First-principles data

LDA predicts that the (312) surface of SrCa2CuZn2Si3 (Cmcm) has a surface energy σ of 1.1 J m-2.